Simulation summary

SevenNet-l3i5 (machine-learned potential) run on PtNi4La (space group Cmmm, no. 65) finished: volume per atom = 15.1 Å³ per atom
DFT (LDA) run on Ti3GeO8 (space group Imm2) finished: volume per atom = 11.3 Å³ per atom
DFT (PBEsol) run on AcLa (space group P4/mmm, no. 123) finished: volume per atom = 37.8 Å³ per atom
MACE-MPA-0 (machine-learned potential) run on NiPdSi2 (space group Pmn21, no. 31) finished: volume per atom = 13.5 Å³ per atom
DFT (PBE) run on In3PAs2 (space group P3m1, no. 156) finished: volume per atom = 28.6 Å³ per atom
MACE-MPA-0 (machine-learned potential) run on In4AuPt (space group R-3m, no. 166) finished: volume per atom = 23.7 Å³ per atom
MACE-MPA-0 (machine-learned potential) run on ZrHfSe4 (space group R-3m, no. 166) finished: volume per atom = 22.0 Å³ per atom
DFT (r2SCAN) run on MgBi2O6 (space group P42/mnm) finished: volume per atom = 12.7 Å³ per atom